Simulation summary

Calculations on a neutral Y-on-Nb antisite in YNbO4 (P2/c) (24-atom cell, from the pure elements) with SevenNet-l3i5 (machine-learned potential) yield a formation energy of 3.16 eV.
Calculations on the (112̄0) wurtzite gallium(III) arsenide surface (film 12.2 angstroms in thickness) with DFT (LDA) (remark: doubtful: it includes the strain energy of another functional's geometry) yield a surface energy of 0.69 J/m2. In experiments on GaAs (F-43m), the surface energy is 0.73 J/m² (single crystal, (110) face, indentation bend fracture).
With DFT-PBEsol, we obtain for the (001) orthorhombic Ta₂NbGe₆ surface (C222, orthorhombic) (film 13.5 angstroms in thickness) a mean distance to the nearest neighbour of 2.611 Å, a distance between the film's outermost nuclei of 11.64 Å and a shortest distance between two atoms of 2.558 Å.
Calculations on tetragonal K₂TaNbO₆ (I4mm, tetragonal) with DFT-PBEsol yield a density of 5.845 g/cm³, a mean distance to the nearest neighbour of 2.120 Å, a lattice constant a of 5.632 Å, a lattice constant c of 8.025 Å, a mean distance from Nb to its 6 nearest neighbours of 1.996 Å and a mean distance from Ta to its 6 nearest neighbours of 1.999 Å.